r²SCAN+rVV10 predicts that an isolated sheet of Ge2SbS3 [No. 11] (N = 2 layers) has a density of electronic states g(E) within roughly 0.2 eV on either side of the Fermi level of 0.153 states/eV per atom.
DFT-HSE06 predicts that neutral interstitial indium (In_i) in Sc6In2N [No. 225] (36-atom supercell, referenced to the pure elements) (remark: doubtful: it includes the strain energy of another functional's geometry) has a ΔE_f of 2.81 eV.
DFT-PBEsol gives Mg5Cu (10-10) [No. 189] (4.6-Å-thick slab) (remark: doubtful) a density of electronic states g(E) within roughly 0.2 eV on either side of the Fermi level of 0.505 states/eV per atom.
DFT-PBEsol predicts that neutral copper in an interstitial position (Cu_i) in Mn2CrGeS6 [No. 146] (30-atom supercell, referenced to the pure elements) has a ΔE_f of 0.76 eV.
DFT-r2SCAN gives Cl substituting for S in ZrS [P4/nmm] (1 in 16) a density of electronic states g(E) within roughly 0.4 eV on either side of the Fermi level of 0.554 states/eV per atom.
DFT-r2SCAN predicts that Hf2CuGa2 (1 0 0) [No. 127] (6.3-Å-thick slab) has a surface energy per unit area of 2.12 J/m².
DFT (LDA) predicts that the (001) surface of Ti4GaS8 [F-43m] (9.8 Å film) (remark: doubtful: it includes the strain energy of another functional's geometry) has a surface energy per unit area of 0.44 J/m².
DFT-HSE06 predicts that Nb5Cr4Al [No. 123] has a computed E_gap of 0.00 eV.
DFT-HSE06 gives InGa4As4Sb (1 0 0) [No. 44] (8.3-Å-thick slab) a valence band maximum below the vacuum level of 5.12 eV.
DFT-r2SCAN predicts that Mo3Co [No. 223] has a net magnetic moment μ of 0.54 Bohr magnetons per atom.
SevenNet-l3i5 (machine-learned potential) gives titanium-site yttrium (Y_Ti) in TiAu2 [No. 139] (substituted fraction x = 1/9) a substitution energy E_sub of -0.83 eV.
DFT-PBEsol gives palladium-site platinum (Pt_Pd) (8-fold site) in Pd4CuIn3 [No. 123] (substituted fraction x = 1/16) a density of electronic states g(E) within roughly 0.4 eV on either side of the Fermi level of 0.335 states/eV per atom.